First-principles data

Crystal, Case, measured, Method, Ionization potential (IP) [eV]
herzenbergite (SnS), "(010) face, 6.0 Å thick film", "SnS (Pnma): ionisation energy = 4.71 eV (single crystal, 300 K, XPS)", r²SCAN, 5.3